{"compound": "defect chalcopyrite ZnGa2Se4", "space_group": "I-4", "method": "DFT (PBEsol)", "lattice constant a [Å]": 5.508, "experimental value": "a = 5.496, c = 10.99 Å (defect chalcopyrite, 298 K, structure assignment uncertain)"}
{"compound": "NaCeP2Se6", "space_group": "P21/c", "method": "r2SCANh", "lattice constant a [Å]": 12.430, "b-axis lattice constant [Å]": 7.761, "unit cell dimension c [Å]": 11.774, "angle β between lattice vectors a and c [deg]": 112.83}